Compound, Symmetry, Theory, Remark, Result
Bi2O6Ra3, I4/mmm, r²SCAN, -, computed E_g^dir (with SOC) 1.12 eV
orthorhombic triiron boride, -, r²SCAN, "metallic, and in good metals electrons carry most of the heat", carrier thermal conductivity LσT at 300 K calculated with PBEsol 7.5 W/m-K; B/G ratio 2.00; longitudinal wave velocity 6.91 km/s; S-wave velocity V_S 3.79 km/s; average sound speed v_avg 4.22 km/s; Debye temperature T_D 585 K; minimal lattice thermal conductivity (k_min) 1.7 W/m-K